Calculated properties

Au3Ag2In (P-6m2) was studied in HISS, where its lowest optical phonon frequency at Γ (imaginary shown as negative) equals 33.99 cm-1.
L12 TaIr3 (Pm-3m) (at 2 GPa) was studied in PET-OMAD-S (machine-learned potential), where its lowest optical phonon frequency at Γ (imaginary shown as negative) equals 139.0 cm-1.
AgRhGeS4 (Imma) was studied in PBEsol, where its lowest optical phonon frequency at Γ (imaginary shown as negative) equals 86.22 cm-1.
ZnSiO3 (P-1) was studied in r²SCAN, where its lowest optical phonon frequency at Γ (imaginary shown as negative) equals 74.85 cm-1, its average electronic part of the relative permittivity equals 2.816 and its direction-averaged n(0) equals 1.678. As measured, ZnSiO3 (amorphous) has a refractive index of 1.65 (at 589 nm).
Within PET-MAD-S 1.6 (machine-learned potential), Ag5In (P-6m2) is found to have a lowest optical phonon frequency at Γ (imaginary shown as negative) of 36.73 cm-1.
Within PBEsol, β-cristobalite silicon dioxide (I-42d) (+2% axial strain in the [110] direction) is found to have a lowest optical phonon frequency at Γ (imaginary shown as negative) of 113.9 cm-1.
Within HISS+SOC, Ba3MoO6 (C2/m) is found to have a lowest optical phonon frequency at Γ (imaginary shown as negative) of 69.22 cm-1.
SrNiSeO6 (P312) was studied in HISS+SOC, where its lowest optical phonon frequency at Γ (imaginary shown as negative) equals 130.4 cm-1.
Within r²SCAN, Ga2Al4N3As3 (Pmm2) is found to have a lowest optical phonon frequency at Γ (imaginary shown as negative) of 64.45 cm-1.
MgH2CdO2Cl2 (P3m1) was studied in MACE-MPA-0 (machine-learned potential), where its lowest optical phonon frequency at Γ (imaginary shown as negative) equals 36.77 cm-1.
Within HSE06, ordered PbSe0.8Te0.2 (R-3m) (+2% equibiaxial strain in (0001), other strain components zero) is found to have a lowest optical phonon frequency at Γ (imaginary shown as negative) of -39.14 cm-1.
Within LDA, SnI2 (P3m1) is found to have a lowest optical phonon frequency at Γ (imaginary shown as negative) of 16.10 cm-1.
Within PET-OMAD-S (machine-learned potential), Pb2SiGe3 (Cm) (remark: metallic, and in good metals electrons carry most of the heat; the lattice part leaves out scattering by electrons, so may be too high) is found to have a lowest optical phonon frequency at Γ (imaginary shown as negative) of 36.53 cm-1, a lattice thermal conductivity at 300 K, averaged over x, y and z of 6.362 W/mK and an isotopically pure lattice thermal conductivity κ_pure at 300 K, averaged over x, y and z of 6.449 W/mK.
AuNiIn (F-43m) (keeping the AuAgIn lattice) was studied in PBEsol, where its lowest optical phonon frequency at Γ (imaginary shown as negative) equals 61.14 cm-1.
Ir3Zn (Cmmm) was studied in HSE06, where its lowest optical phonon frequency at Γ (imaginary shown as negative) equals 43.10 cm-1.
Within r²SCAN, GaBiO4 (Cmmm) (remark: doubtful) is found to have a lowest optical phonon frequency at Γ (imaginary shown as negative) of 96.79 cm-1.
Cu2SnSb (R-3m) was studied in PBEsol, where its lowest optical phonon frequency at Γ (imaginary shown as negative) equals 99.09 cm-1.
HfLi3CuZn (R3m) was studied in PBEsol, where its lowest optical phonon frequency at Γ (imaginary shown as negative) equals 93.12 cm-1.
Within PBEsol, SbAlPAs (Cc) is found to have a lowest optical phonon frequency at Γ (imaginary shown as negative) of 62.03 cm-1.
Within r²SCAN, Sc2GeSe (R-3m) (+1.12% shear strain between [0001] and [1-100]) is found to have a lowest optical phonon frequency at Γ (imaginary shown as negative) of 142.8 cm-1.
Cd3HgZn2Te6 (P3m1) (pressure: 1 GPa) was studied in HSE06, where its lowest optical phonon frequency at Γ (imaginary shown as negative) equals 18.29 cm-1.
Within PET-OMAD-S (machine-learned potential), Cd2Hg2ZnSe5 (Cm) is found to have a lowest optical phonon frequency at Γ (imaginary shown as negative) of 21.21 cm-1.
K2CdHgSb2 (P-6m2) was studied in PET-MAD-S 1.6 (machine-learned potential), where its lowest optical phonon frequency at Γ (imaginary shown as negative) equals 31.10 cm-1.
Within r²SCAN, CaPdGeSi2 (I4mm) is found to have a lowest optical phonon frequency at Γ (imaginary shown as negative) of 94.34 cm-1.